First-principles data

[transition-state theory on optB88-vdW//r2SCAN+rVV10] clean Cu(111) surface, reaction Ta(NMe2)5 → Ta(NMe2)4* + NMe2* (Ta(NMe2)5 = pentakis(dimethylamido)tantalum) at a full inhibitor layer of butanethiol (bound by BuSH → C4H9S* + ½ H2; 6.1 per nm²), in-plane cell area 1.48 nm², pressure of the gas 10 Pa (remark: not checked against measurements; a higher saddle may lie on the way; a product has no bond to the surface, and might desorb; a surface atom is drawn up, over an unknown barrier; from a constrained structure, not a true saddle; the product can fall back, so it assumes a further step that takes 1 s; with estimated vibrations): log10 of the net rate per site in s⁻¹ at 150 °C, for this reaction in the absence of competing ones = -35.7, log10 of the net rate per site in s⁻¹ at 250 °C, for this reaction in the absence of competing ones = -31.8, log10 of the net rate per site in s⁻¹ at 350 °C, for this reaction in the absence of competing ones = -29.1
[RPBE on rescaled r2SCAN geometries] Ni2Si (Pnma), one H atom captured by the Si monovacancy (remark: not checked against measurements): base-10 logarithm of the number of vacancies per host atom needed to bind half of the hydrogen atoms at 100 °C = -14.5, base-10 logarithm of the number of vacancies per host atom needed to bind half of the hydrogen atoms at 400 °C = -8.2, base-10 logarithm of the number of vacancies per host atom needed to bind half of the hydrogen atoms at 800 °C = -5.2
[rev-vdW-DF2//r2SCAN+rVV10] clean Pt(111) surface, reaction HfCl4 → HfCl3* + Cl* at a full inhibitor layer of acetic acid (bound by AcOH → C2H3O2* + ½ H2; 7.2 per nm²), 1.67 nm² of surface per supercell (remark: not checked against measurements; includes a rearrangement of the surface; the inhibitors move aside, over an unknown barrier): reaction energy from the separated reactants to the adsorbed products = -1.55 eV
[HSE] a-InGaZnO (In:Ga:Zn = 1:4:1) with one O atom replaced by N, on a threefold-coordinated O site with Ga neighbors at 1.80, 1.81 and 2.03 Å in the pristine host (remark: a learned potential made the glass; not checked against measurements, and a related check on crystals missed; a single hole may be bound too weakly; one site in one model): E_c − ε(0/-1) = 0.58 eV, ε(0/-1) − E_v = 2.24 eV
[rev-vdW-DF2] the reaction Hacac* → acac* + H* on Sc/Si-terminated ScSi(010) (axes c < a < b), Hacac: acetylacetone (enol), acac: acetylacetonate (remark: not checked against measurements; the program warned about an electronic state): ΔE of reaction with adsorbates at infinite separation = -0.75 eV
[transition-state theory on rev-vdW-DF2//r2SCAN+rVV10] bare W(110), reaction Hf(NMe2)4 → C8H23HfN4* + H* (by C-H scission; Hf(NMe2)4 = tetrakis(dimethylamido)hafnium) at a full inhibitor layer of 3-hexyne (bound by hexyne → C6H9* + ½ H2; 3.4 per nm²), 1.48 nm² cell, gas at 10 Pa (remark: not checked against measurements; an unconfirmed saddle; with estimated vibrations): Arrhenius activation energy of the reaction from the adsorbed state at 250 °C = 1.62 eV, log10 k_fwd (k_fwd in s⁻¹, adsorbed reactant) at 250 °C = -7.0, log10 of the probability of reaction per gas-surface collision at 250 °C = -21.2
[PBEsol on r2SCAN geometries] interstitial Mg in amorphous SiBCN containing 8% H, charge state 0, ground-state site in each structural model, averaged over models (remark: not checked against measurements; the glass is a bond-switching model; the guest binds to a flaw of the glass in some cells; this method may prefer other sites): formation energy with μ_Mg = E(bulk Mg) = -2.90 eV, solution energy with a gas-phase Mg atom as reference = -4.62 eV
[HSE06 on r2SCAN+rVV10 geometries] m-phase ZrO2 (P21/c) with a titanium content of 6.25% of all cations, film constrained in plane to the (001) net of the polar phase, biaxially strained by +1%, own lowest-energy orientation, alloy modeled by one Zr30Ti2O64 SQS (remark: not checked against measurements): highest occupied level relative to that of the polar Pca2_1 film, aligned at the anions = -0.06 eV, conduction band edge relative to that of the polar Pca21 film, with levels aligned at the anions = -0.06 eV
[HSE06 on r2SCAN geometries] Ga-Zn-O in the amorphous phase (Ga:Zn at. ratio 2:1), O atom (bonded to 4 Ga; 3.43 Å from the defect) at an O vacancy holding one H (charge +1; as H on metal; the missing O was bonded to 3 Ga; nearest metals Ga at 1.8 Å, Ga at 2.0 Å, Ga at 2.3 Å, Zn at 3.2 Å and Ga at 3.3 Å) (remark: such values missed their lab check; a learned potential made the glass): nuclear quadrupole coupling constant C_Q of ¹⁷O = 2.89 MHz
[PBEsol on HSE06 geometries] Si, complex of the vacancy and the vacancy (V_{Si}–V_{Si}), charge -1, spin 1/2, about Cs symmetry, nucleus: Si with 4 Si at 2.36 to 2.40 Å, 4.32 Å from the atom with the most spin, mean of 2 alike (remark: the ground state is unsure; may not be the lowest state of this charge; another electronic state than HSE06's; may be spin-contaminated; not the lowest state that a search found): atomic spin population (Voronoi partitioning) = 0.038 electrons
[GGA-PBEsol] TiO2:Al (rutile, 2 Al_Ti + 1 V_O in 16 f.u.), lowest-energy arrangement considered, +1% biaxial epitaxial strain, (001) film, space group Cm, ideal rutile axes ordered a ≤ b, single-domain state at 0 K with strain held fixed (remark: the same calculation in r2SCAN+rVV10 missed its lab check; the rutile cell can't hold a distortion that may lower it; functionals disagree over twofold along one direction; functionals disagree on whether it's polar; the cell is polar, so this may be a frozen ferroelectric's response; undoped rutile TiO2 comes out much too soft): isotropic average of the static dielectric tensor = 157, static dielectric constant perpendicular to the film = 167, a-axis static dielectric constant = 152, static permittivity ε_b = 152, ε_c(0) = 167
[GGA-PBEsol] tetragonal ZrO2:La,W (P42/nmc, 6.25% La and 3.12% W relative to all cations), zero stress, one Zr29La2WO64 special quasirandom structure (SQS) (remark: not checked against measurements): one third of the trace of the optical dielectric tensor = 5.57